Calculated properties

## rhombohedral HfWTi3C5 (R3m, No. 160)
AM05 results
density of states within about 0.4 eV of the Fermi energy: 0.259 states/eV per atom

## Ba2LaTi2O7 (I4/mmm), neutral Ti vacancy, 24-atom cell
GGA-PBEsol results
average displacement of first-nearest-neighbor atoms away from the defect site: 0.150 angstrom
maximum change in position of a host atom: 0.398 angstrom

## rhombohedral Sr3InRhO6 (R-3c, No. 167), substitutional Sn on the Rh site (SnRh), 1 in every 4 substituted
r2SCAN-L results
calculated largest gap near EF: 1.560 eV
calculated HOMO-LUMO energy gap ΔEHL: 0.000 eV

## triclinic CuZn2P2O8 (P-1, No. 2), (001) surface, 18.4 Å thick
HSE06 hybrid DFT results
surface energy per unit area: 0.28 J/m2

## triclinic Mn2Fe5 (P-1, No. 2), (001) surface, 12.3 Å thick
HSE12s results
remark: doubtful: it includes the strain energy of another functional's geometry
surface energy per unit area: 1.35 J/m2

## monoclinic HfZr3O8 (Pm, No. 6)
GGA-PBEsol results
strong-absorption onset (α = 10 μm⁻¹): 4.670 eV
reflectance at 589 nm: 19.54 %
refractive index at 589 nm: 2.584
589 nm extinction coefficient: 0.000
refractive index at 193 nm: 3.333
193 nm extinction coefficient: 1.364

## monoclinic Ba3Mg2Al7 (C2/m, No. 12), substitutional Cd on the Mg site (CdMg), 1 in every 6 substituted
r2SCAN meta-GGA results
substitutional energy: -0.11 eV

## Ag4Al3 (R3)
EAM (force field) results
C44: 26.68 GPa
Hill-averaged Poisson ratio: 0.372
polycrystalline longitudinal sound velocity: 4.511 km/s
transverse elastic wave velocity in the polycrystal: 2.036 km/s
elastic Debye temperature θD: 267.3 K

## triclinic Ta4Hf3VC6 (P1, No. 1)
r2SCAN meta-GGA results
density: 12.86 g/cm^3
mean nearest-neighbour (NN) spacing: 2.151 angstrom
a-axis lattice constant: 5.459 angstrom
length of lattice vector b: 6.306 angstrom
unit-cell parameter c: 6.332 angstrom
average distance from V to its 4 nearest neighbors: 2.115 angstrom

## orthorhombic Sr2Pt2GaAl (Ibam, No. 72), (110) surface, 11.4 Å thick
HSE06 hybrid DFT results
calculated band-gap energy: 0.00 eV

## orthorhombic Sr2SiO4 (Fddd, No. 70), (001) surface, 16.1 Å thick
HISS results
calculated smallest direct gap: 5.860 eV

## tetragonal Mg2SnSiAs4 (I-4, No. 82)
HSE06 hybrid DFT results
formation energy from the elements: -0.41 eV per atom

## tetragonal Pu2BiSb (P4/mmm, No. 123)
DFT-LDA results
net spin moment: 2.51 μB per atom

## trigonal K4Zr5O12 (P-3m1, No. 164)
HSE06 hybrid DFT results
calculated largest gap near EF: 4.732 eV
calculated HOMO-LUMO energy gap ΔEHL: 4.732 eV

## Pt7Ni2 (P-31m), (11-20) surface, 9.4 Å film
r2SCAN meta-GGA results
work function φ: 5.29 eV

## In7AsSb6 (R3m), neutral Sb vacancy (site 4 of 6), 42-atom cell
r2SCAN meta-GGA results
average displacement of first-nearest-neighbor atoms away from the defect site: -0.444 angstrom
maximum change in position of a host atom: 0.562 angstrom